Computed values

r²SCAN predicts that Ni4Sc2YGe4 (No. 71) has an absorption of a small sphere in water (400 to 700 nm) of 13 μm²/μm³ and an absorption of a small sphere in water (700 to 1350 nm) of 4.3 μm²/μm³.
r²SCAN predicts that Ta4WIr5 (P4/mmm) has an absorption of a small sphere in water (400 to 700 nm) of 8.3 μm²/μm³ and an absorption of a small sphere in water (700 to 1350 nm) of 8.0 μm²/μm³.